HSE06 predicts that substitutional Pt on the Au site (14-fold site) in CaY₂Au₃ in P4/mmm, No. 123 (on 1 of 12 sublattice sites) has a substitution energy of -0.76 eV.
PBEsol predicts that substitutional Sr on the Ba site in BaPtCu in P6̄m2, No. 187 (on 1 of 8 sublattice sites) has a substitution energy of -0.06 eV.
PBEsol predicts that substitutional Ge on the Sn site (5-fold site) in Ba₂Ag₄InSn₃ in C222, No. 21 (on 1 of 9 sublattice sites) has a substitution energy of 0.18 eV.
WC predicts that substitutional Mg on the Ca site in Ca₃YAu₄ in Im3̄m, No. 229 (on 1 of 12 sublattice sites) (remark: doubtful: it includes the strain energy of another functional's geometry) has a substitution energy of 0.45 eV.
PET-OMAD-S (machine-learned potential) gives substitutional Cd on the In site (site 3 of 3) in NiIn₆ in P4/mmm, No. 123 (on 1 of 24 sublattice sites) (remark: doubtful: the cells may differ in a second way, such as a distortion that only some of them made, so their differences needn't come from the stated change) a substitution energy of 0.04 eV.
HSE06 gives Ca substituting for Bi in rhombohedral BiAlO3 in R3c (1 in 8) (remark: doubtful: it includes the strain energy of another functional's geometry) a substitution energy of -2.42 eV.
vdW-DF2 predicts that substitutional Cd on the Mg site in zinc-blende MgSe in F4̄3m, No. 216 (on 1 of 27 sublattice sites) has a substitution energy of 1.67 eV.
PBEsol gives substitutional K on the Ba site in Ba₂Pd₃Ga₄Sn in C222, No. 21 (on 1 of 6 sublattice sites) a substitution energy of 1.55 eV.
PBEsol gives a substitutional Ru dopant in diamond cubic Si (on 1 of 54 sublattice sites) (remark: doubtful) a substitution energy of 1.19 eV.
TM predicts that substitutional Cd on the In site in In₂Se in P6₃/mmc, No. 194 (on 1 of 16 sublattice sites) (remark: doubtful: it includes the strain energy of another functional's geometry) has a substitution energy of 0.02 eV.
r2SCAN predicts that Ga substituting for Cu in L12 AuCu3 in Pm-3m (1 in 24) has a substitution energy of -0.24 eV.
PBEsol predicts that substitutional Re on the Ta site in M'-type GdTaO₄ (on 1 of 4 sublattice sites) has a substitution energy of 5.84 eV.